First-principles data

compound	system	functional	remark	surface stress along the cell's 3.18 Å edge (positive if tensile) [N/m]	surface stress perpendicular to the cell's 3.18 Å edge (positive if tensile) [N/m]	magnitude of the shear surface stress along the cell's 3.18 Å edge [N/m]
free-standing (110) film of 10 cation layers cut from zinc blende (F-43m) GaN	hkl relative to a 4.5 Å × 4.5 Å × 4.5 Å cell, unpassivated	r²SCAN+rVV10	not checked against measurements	-1.00	-0.07	0.01